Computed values

At the DD-r2SCAN level, an interstitial Ir atom (Irᵢ) in monoclinic HfO₂ [P2₁/c] (net spin 0 μB at charge +3 and 1 μB at charge +2) (remark: a lower electronic state was found; the host also self-traps holes; such values missed their lab check) shows an E_em for hole capture at q = +2 (vertical, if radiative) of 0.25 eV and a vertical optical ionization energy, hole to the valence band, initial charge state +3 of 4.89 eV. At the DD-r2SCAN level, Si-site Al (Al_Si) in beta-Si₃N₄ [P6₃/m] (net spin 1 μB at charge 0 and 0 μB at charge -1) (remark: such values missed their lab check) shows a vertical emission energy for radiative electron capture at charge state 0 of 4.80 eV and a vertical optical ionization energy, hole to the valence band, initial charge state 0 of 2.16 eV.